Simulation summary

[DFT-r2SCAN] Na3HgF7 (space group P1, triclinic), (10-1) surface plane: surface energy = 0.3 J/m2
[DFT-r2SCAN] cubic Laves phase HfW2, (331) surface plane: surface energy = 3.4 J/m2
[DFT-r2SCAN] In2MoO6 (space group P42/mnm, tetragonal), (101) surface plane: surface energy = 0.9 J/m2
[DFT-r2SCAN] ScNi2Ge (space group Fm-3m, cubic), (110) surface plane, no spin: surface energy = 1.3 J/m2
[DFT-r2SCAN] CaNdMgTaO6 (space group Pc, monoclinic), (10-1) surface plane: surface energy = 1.5 J/m2
[DFT-r2SCAN] Nb5Si3 (space group I4/mcm), (100) surface: surface energy = 2.7 J/m2
[DFT-r2SCAN] Nb2Ga4C5 (space group R-3m), (0001) surface: surface energy = 0.5 J/m2
[r²SCAN+rVV10] P2H (space group C2/m, monoclinic), (40-1) surface plane: surface energy = 0.2 J/m2
[DFT-r2SCAN] Zr2PbC MAX phase, (10-12) surface plane: surface energy = 1.7 J/m2
[r²SCAN+U] nickel(II) metavanadate (space group C2/c, monoclinic), (110) surface plane: surface energy = 0.4 J/m2
[DFT-r2SCAN] CaZn2N2 (space group P-3m1, trigonal), (20-21) surface plane: surface energy = 1.1 J/m2
[r²SCAN+D3] SbSiTe3 (space group R-3, rhombohedral), (0001) surface plane: surface energy = 0.1 J/m2
[DFT-r2SCAN] Ca2Pt7InP3 (space group I-4m2, tetragonal), (001) surface plane: surface energy = 1.3 J/m2
[DFT-r2SCAN] MgCdSe2 (space group P-4m2), (100) surface: surface energy = 0.5 J/m2
[DFT-r2SCAN] Zr5Cd3 (space group P4/mmm, tetragonal), (103) surface plane: surface energy = 1.6 J/m2
[DFT-r2SCAN] Bi3InTa4O16 (space group P2), (001) surface: surface energy = 0.9 J/m2